{"compound": "Zn2SiO4-III", "space_group": "Pnma", "system": "(010)-plane biaxial strain: -0.5%", "method": "r2SCAN+D3(BJ)-ATM", "one-third of the trace of the high-frequency dielectric tensor": 3.004, "n_∞ (orientational average)": 1.733, "measured": "unstrained Zn2SiO4 (willemite, R-3): refractive index = 1.69 (at 589 nm, single value)"}
{"compound": "Sc4TeSe5", "space_group": "C2", "method": "GGA-PBEsol", "remark": "doubtful", "one-third of the trace of the high-frequency dielectric tensor": 11.81, "n_∞ (orientational average)": 3.436}
{"compound": "SrSc2O4", "space_group": "Cmcm", "method": "r2SCAN+D3(BJ)-ATM", "one-third of the trace of the high-frequency dielectric tensor": 4.203, "n_∞ (orientational average)": 2.050}
{"compound": "BaSr2TiSn2O9", "space_group": "P3m1", "method": "GGA-PBEsol", "one-third of the trace of the high-frequency dielectric tensor": 4.872, "n_∞ (orientational average)": 2.207, "signed birefringence (n_ε − n_ω)": -0.015}
{"compound": "RbCsMgBr2Cl2", "space_group": "I4mm", "method": "r²SCAN", "one-third of the trace of the high-frequency dielectric tensor": 2.695, "n_∞ (orientational average)": 1.641, "signed birefringence (n_ε − n_ω)": -0.003}
{"compound": "Rb2AgAlCl6", "space_group": "Fm-3m", "method": "r²SCAN", "one-third of the trace of the high-frequency dielectric tensor": 3.025, "n_∞ (orientational average)": 1.739, "signed birefringence (n_ε − n_ω)": 0.000}
{"compound": "BiInO3", "space_group": "R3c", "method": "r²SCAN", "one-third of the trace of the high-frequency dielectric tensor": 5.329, "n_∞ (orientational average)": 2.308, "signed birefringence (n_ε − n_ω)": -0.079}
{"compound": "Rb3LuBrCl5", "space_group": "P1", "method": "r2SCAN+D4", "one-third of the trace of the high-frequency dielectric tensor": 2.436, "n_∞ (orientational average)": 1.561}